{"compound": "As4 Be1 Si2 Zn1", "space_group": "I-4", "method": "r2SCAN meta-GGA", "remark": "signs depend on the cell's orientation", "electronic contribution to the Pockels coefficient r63 [pm/V]": 1.95, "electronic contribution to the Pockels coefficient r41 [pm/V]": 1.90, "electronic contribution to the Pockels coefficient r51 [pm/V]": 0.17, "electronic contribution to the Pockels coefficient r13 [pm/V]": 0.17}
{"compound": "Ag3SI (silver sulfide iodide)", "space_group": "R3", "method": "r2SCAN meta-GGA", "remark": "signs depend on the cell's orientation", "electronic contribution to the Pockels coefficient r11 [pm/V]": -1.17, "electronic contribution to the Pockels coefficient r33 [pm/V]": -2.35, "electronic contribution to the Pockels coefficient r51 [pm/V]": -0.23, "electronic contribution to the Pockels coefficient r22 [pm/V]": -0.07, "electronic contribution to the Pockels coefficient r13 [pm/V]": -0.23, "electronic contribution to the Pockels coefficient r41 [pm/V]": 0.00}